Calculated properties

Calculations on hexagonal thorium oxyfluoride (ThOF2) (#194) with the learned potential PET-MAD, at its own relaxed structure and not DFT's yield a volume in a learned potential, at its own relaxed structure of 12.93 Å³ per atom, a formation energy in a learned potential, at its own relaxed structures of -4.362 eV per atom and an energy above rivals in a learned potential, at its own relaxed structures of -2 meV per atom. When ThOF2 (phase not stated) is measured, the formation enthalpy is -398.8 kcal/mol, or -4.323 eV/atom.

Calculations on orthorhombic silver cadmium tantalum telluride AgCdTaTe4 (#23) with the learned potential PET-MAD, at its own relaxed structure and not DFT's yield a volume in a learned potential, at its own relaxed structure of 35.51 Å³ per atom, a formation energy in a learned potential, at its own relaxed structures of -0.325 eV per atom and an energy above rivals in a learned potential, at its own relaxed structures of 66 meV per atom.

Calculations on monoclinic yttrium platinum silicide Y2Pt3Si (#11) with the learned potential PET-MAD, at its own relaxed structure and not DFT's yield a volume in a learned potential, at its own relaxed structure of 19.33 Å³ per atom, a formation energy in a learned potential, at its own relaxed structures of -1.262 eV per atom and an energy above rivals in a learned potential, at its own relaxed structures of 30 meV per atom.

Calculations on rhombohedral intermetallic ZrCuAl2 (#166) with the learned potential PET-MAD, at its own relaxed structure and not DFT's yield a volume in a learned potential, at its own relaxed structure of 15.85 Å³ per atom, a formation energy in a learned potential, at its own relaxed structures of -0.520 eV per atom and an energy above rivals in a learned potential, at its own relaxed structures of -5 meV per atom.